BaH4O2Br2(001) slab (C2/c), 11.4 Å thick film by PBEsol -> surface energy 0.2 J/m²
PdMnNb2 (P4/mmm), substitutional Cu on the Pd site (Cu_Pd), 1 out of 8 by PBEsol -> substitution energy 1.1 eV